First-principles data

When the Ru_Co defect in Zr3Co2PtAl3 (P-62m) (sublattice concentration 1/6) is calculated with OFR2 (remark: doubtful: it includes the strain energy of another functional's geometry), the substitution energy is -0.19 eV.
We ran optB86b-vdW on the Be_Sn defect in ilmenite cadmium metastannate (sublattice concentration 1/8) (remark: doubtful: it includes the strain energy of another functional's geometry) and found that its substitution energy is 3.00 eV.
When the C_B defect in HfV2B6 (P-31m) (sublattice concentration 1/18) is calculated with MACE-MPA-0 (machine-learned potential), the substitution energy is 1.38 eV.
When Na substituting for Ti in B11 TiAu (P4/nmm) (1 in 16) is calculated with HSE06, the substitution energy is 3.01 eV.
When the Cl_Te defect (next to 1 Hg and 3 Zn) in BeHg3Zn2Te6 (Cm) (sublattice concentration 1/18) is calculated with PET-OMat-S (machine-learned potential), the substitution energy is -0.54 eV.
When Cd substituting for Ag in SrLa2Ag2Al7 (C2/m) (1 in 6) is calculated with r²SCAN, the substitution energy is 0.20 eV.
When the As_Te defect (site 3 of 8) in Cd7ZnTe8 (P3m1) (sublattice concentration 1/24) is calculated with r²SCAN, the substitution energy is 1.64 eV.
When the C_N defect (site 3 of 7) in ScGa3Al3N7 (Cm) (sublattice concentration 1/21) is calculated with HSE06, the substitution energy is 4.48 eV.